Calculated properties

- 3C-SiC, Mg-for-Si substitution, 3C polytype, charge -1, spin 1/2, about C3v symmetry, nucleus: Si with 4 C at 1.82 to 1.90 Å, 3.78 Å from the atom with the most spin, mean of 6 alike: HSE06 (remark: the isotropic part lacks core polarization) isotropic HFCC of ²⁹Si 2.60 MHz, ²⁹Si dipolar hyperfine coupling T (A∥ = a_iso + 2T) -0.22 MHz
- ordered Hf0.5Zr0.5O2 (Pc), Si-for-Hf substitution complexed with a Ga-for-Hf substitution, polar orthorhombic phase, Hf and Zr in alternate (001) planes, charge 0, spin 1/2, about C1 symmetry, nucleus: Si with 6 O at 1.74 to 1.91 Å, part of the defect, 1.74 Å from the atom with the most spin: HSE06 (remark: a lower, rearranged state exists; the isotropic part lacks core polarization) isotropic HFCC of ²⁹Si 34.0 MHz, ²⁹Si dipolar hyperfine coupling T (A∥ = a_iso + 2T) -0.86 MHz
- HfSiO4 (I4_1/amd), O-site vacancy complexed with a Ti-for-Hf substitution, charge -1, spin 1/2, about Cs symmetry, nucleus: Si with 3 O at 1.68 to 1.69 Å, 3.37 Å from the atom with the most spin: r2SCAN on HSE06 geometries (remark: the isotropic part lacks core polarization) isotropic HFCC of ²⁹Si 44.1 MHz, ²⁹Si dipolar hyperfine coupling T (A∥ = a_iso + 2T) 1.51 MHz
- Si2N2O (Cmc21), C on N's site next to N on O's site, charge +1, spin 1/2, about C1 symmetry, nucleus: Si with 4 N at 1.69 to 1.87 Å, 1.87 Å from the atom with the most spin: HSE06 (remark: the isotropic part lacks core polarization) isotropic HFCC of ²⁹Si 14.7 MHz, ²⁹Si dipolar hyperfine coupling T (A∥ = a_iso + 2T) -0.65 MHz
- alpha-quartz SiO2 (P3221), Hf on Si's site next to S on O's site, charge -1, spin 1/2, about C1 symmetry, nucleus: Si with 4 O at 1.60 to 1.62 Å, 4.89 Å from the atom with the most spin: PBEsol on HSE06 geometries (remark: this charge is never the stable one; the isotropic part lacks core polarization) isotropic HFCC of ²⁹Si -50.2 MHz, ²⁹Si dipolar hyperfine coupling T (A∥ = a_iso + 2T) -1.69 MHz
- Si-I, substitutional Pt complexed with substitutional Bi, charge 0, spin 1/2, about Cs symmetry, nucleus: Si with 4 Si at 2.35 to 2.36 Å, 3.47 Å from the atom with the most spin: HSE06 (remark: the ground state is unsure; the isotropic part lacks core polarization) isotropic HFCC of ²⁹Si -21.7 MHz, ²⁹Si dipolar hyperfine coupling T (A∥ = a_iso + 2T) -3.13 MHz
- zinc-blende Si0.5Ge0.5 (F-43m), Cr interstitial, an ordered alloy, charge +1, spin 5/2, about Td symmetry, nucleus: Si with 4 Ge at 2.39 to 2.47 Å and 1 Cr at 2.51 Å, 2.51 Å from the atom with the most spin, mean of 4 alike: DD-PBE0 on HSE06 geometries (remark: the isotropic part lacks core polarization) isotropic HFCC of ²⁹Si 7.26 MHz, ²⁹Si dipolar hyperfine coupling T (A∥ = a_iso + 2T) 0.65 MHz
- BN (F-43m), C on N's site next to Si on B's site, charge +1, spin 1/2, about C3v symmetry, nucleus: Si with 3 N at 1.69 Å and 1 C at 1.74 Å, part of the defect, 1.74 Å from the atom with the most spin: PBEsol on HSE06 geometries (remark: probably depends on the cell's size; the isotropic part lacks core polarization) isotropic HFCC of ²⁹Si -48.7 MHz, ²⁹Si dipolar hyperfine coupling T (A∥ = a_iso + 2T) -10.4 MHz
- beta-Si3N4, Ag-for-Si substitution, charge +1, spin 2, about Cs symmetry, nucleus: Si with 4 N at 1.71 to 1.76 Å, 1.76 Å from the atom with the most spin, the lower in axial coupling's size of 2 such: r2SCAN on HSE06 geometries (remark: the ground state is unsure; the isotropic part lacks core polarization) isotropic HFCC of ²⁹Si 6.88 MHz, ²⁹Si dipolar hyperfine coupling T (A∥ = a_iso + 2T) -0.21 MHz
- ZrSiO4 (I41/amd), N on O's site next to a vacancy of O, charge 0, spin 1/2, about Cs symmetry, nucleus: Si with 2 O at 1.63 Å and 1 N at 1.64 Å, with the most spin: PBEsol on HSE06 geometries (remark: this charge is never the stable one; the isotropic part lacks core polarization) isotropic HFCC of ²⁹Si -246 MHz, ²⁹Si dipolar hyperfine coupling T (A∥ = a_iso + 2T) -31.9 MHz